| crystal | functional | remark | distance to the nearest Ru atom (at the step's foot) [Å] | Bader charge (at the step's foot) [e] | magnitude of its Hirshfeld spin moment (at the step's foot) [μB] |
|---|---|---|---|---|---|
| Ru(0001) B step with a triangular microfacet, Co at every third edge position and a single Ru adatom at it | DFT (PBEsol) | functionals disagree on its spin; the added element's arrangement is assumed | 2.46 | -0.07 | 0.00 |